Calculated properties

Within r2SCAN meta-GGA, GdNiAl2 (Cmcm) is found to have a plasma frequency of 3.86 eV, a r.m.s. Fermi speed of 4.70 ×10⁵ m/s, a ρ_0λ product of 17.4 ×10⁻¹⁶ Ω m², a minimum plasma frequency of 3.34 eV, a largest intraband plasma frequency of 4.38 eV and a best-axis ρλ of 13.6 ×10⁻¹⁶ Ω m².
Within r2SCAN meta-GGA, CuSc6S5 (C2/m, #12) is found to have a hyperbolic bandwidth of 0.00 eV and an average interband ε₂ between 800 and 2500 nm of 34.
BaMgZn2Al (I4mm, #107) was studied in r2SCAN meta-GGA, where its cell volume per atom equals 24.6 A^3/atom.
Within r2SCAN meta-GGA, W2Rh3Ir3 (Amm2) is found to have a ΔH_f of -0.34 eV atom⁻¹.
Within r2SCAN+U+rVV10, K3CuCl5 (I422, #97) is found to have an onset of opposite-spin states below the top of the valence band of 0.03 eV and an opposite-spin CBM relative to the overall CBM of 4.13 eV.
CaCoF5 (C2/m, #12) was studied in r2SCAN+U, where its cell volume per atom equals 14.5 A^3/atom.
NH4CuWSe4 (P1, #1) was studied in HSE06 hybrid DFT, where its calculated bandgap energy equals 1.74 eV.
La2RuAu (P4/mmm, #123) was studied in r2SCAN meta-GGA, where its number of electrons in occupied 5d states per La atom equals 2.2, its band center ε_5d − E_F of occupied La states equals -2.44 eV, its number of electrons in occupied 4f states per La atom equals 0.2, its band center ε_4f − E_F of occupied La states equals -1.87 eV, its number of electrons in occupied 4d states per Ru atom equals 7.4 and its band center ε_4d − E_F of occupied Ru states equals -1.91 eV.
LiTlBi2O6 (R3, #146) was studied in r2SCAN shifted to the HSE06 gap, where its calculated absorption onset energy minus bandgap equals 0.25 eV, its direct optical absorption onset E_onset at 10 μm⁻¹ equals 2.25 eV, its direct-transition absorption coefficient α(589 nm) equals 5.1 per μm and its theoretical maximum power conversion efficiency of a 0.5 μm thick solar cell from direct absorption equals 19.3 %.
Within r2SCAN+rVV10, Zn(N3)2 (P2_1/c, #14) is found to have a single-crystal elastic constant C11 of 67.4 GPa, a single-crystal elastic constant C12 of 17.1 GPa, a single-crystal elastic constant C13 of 20.7 GPa, a single-crystal elastic constant C22 of 36.3 GPa, a single-crystal elastic constant C23 of 22.8 GPa and a single-crystal elastic constant C33 of 41.1 GPa.
RbCuPuTe3 (Cmcm) was studied in r2SCAN+rVV10, where its calculated bandgap energy equals 0.15 eV.
Within r2SCAN+U+rVV10, Tl2Fe2Cl7 (Cm, #8) is found to have a K/G of 2.68, a longitudinal wave speed c_L of 1.86 km/s, a S-wave velocity V_S of 0.93 km/s, a Debye sound velocity v_D of 1.04 km/s, a Debye temperature θ_D of 100 K and a minimal lattice thermal conductivity (k_min) of 0.21 W/mK.